DFT results

With B3PW91, we obtain for Mg2Zn3O5 [I4/mmm] a computed band gap of 3.70 eV. When Zn0.6Mg0.4O (alloy, wurtzite, P63mc) is measured, the optical gap is 4.35 eV (film, 298 K, direct-gap plot, excitonic edge, barrier layer, optical transmittance).